First-principles data

Crystal; Space group; Theory; Formation energy per atom [eV/atom]
AlCoGeO5; P-1; r2SCAN; -2.09